First-principles data

Crystal; Space group; Case; Method; Remark; Relaxation energy (charge +1, from the geometry of charge 0) [eV]; Huang Rhys factor (charge +1, from the geometry of charge 0)
monoclinic hafnia; No. 14; Sc atom occupying a Hf lattice site (Sc_Hf), net spin moment: 2 μB for charge +1, 1 μB for charge 0; HISS; "the same atoms are lower as another defect; from an extrapolated curve; such values missed their lab check"; 1.38; 39